Computed values

WPd2Au (R-3m, #166) | DFT-r2SCAN | mean W Bader volume: 14.7 Å³ | mean Pd Bader volume: 15.4 Å³ | mean Au Bader volume: 17.4 Å³
TaV2Al4 (I4/mmm, #139) | DFT-r2SCAN | mean Ta Bader volume: 20.2 Å³ | mean V Bader volume: 13.0 Å³ | mean Al Bader volume: 15.1 Å³
Tl3CoCl5 (I4/mcm, #140) | r2SCAN+U+rVV10 | mean Tl Bader volume: 29.2 Å³ | mean Co Bader volume: 12.4 Å³ | mean Cl Bader volume: 29.0 Å³
ScZr2Ga6 (P6/mmm, #191) | DFT-r2SCAN | mean Sc Bader volume: 12.2 Å³ | mean Zr Bader volume: 16.0 Å³ | mean Ga Bader volume: 19.4 Å³
Ca3MgGa (Cmcm, #63) | DFT-r2SCAN | mean Ca Bader volume: 19.0 Å³ | mean Mg Bader volume: 42.8 Å³ | mean Ga Bader volume: 50.6 Å³
Ti2Cr (I4/mmm) | DFT-r2SCAN | mean Ti Bader volume: 14.5 Å³ | mean Cr Bader volume: 20.3 Å³
Y3PdPt2Sn3 (P-62m, #189) | DFT-r2SCAN | mean Y Bader volume: 15.2 Å³ | mean Pd Bader volume: 21.4 Å³ | mean Pt Bader volume: 28.5 Å³ | mean Sn Bader volume: 23.6 Å³
La4Pd12Zn (Im-3m, #229) | DFT-r2SCAN | mean La Bader volume: 19.1 Å³ | mean Pd Bader volume: 19.0 Å³ | mean Zn Bader volume: 12.4 Å³
NaBiIn4S8 (R3m, #160) | r2SCAN+rVV10 | mean Na Bader volume: 9.3 Å³ | mean Bi Bader volume: 21.5 Å³ | mean In Bader volume: 16.7 Å³ | mean S Bader volume: 30.2 Å³
In2GaNpCl6 (R3, #146) | r2SCAN+U | mean In Bader volume: 35.0 Å³ | mean Ga Bader volume: 25.1 Å³ | mean Np Bader volume: 21.6 Å³ | mean Cl Bader volume: 34.5 Å³
V2MoCr2 (R-3m, #166) | DFT-r2SCAN | mean V Bader volume: 11.0 Å³ | mean Mo Bader volume: 17.2 Å³ | mean Cr Bader volume: 12.7 Å³
Hg2V3Br8 (C2/m, #12) | r2SCAN+U+rVV10 | mean Hg Bader volume: 43.0 Å³ | mean V Bader volume: 10.8 Å³ | mean Br Bader volume: 33.1 Å³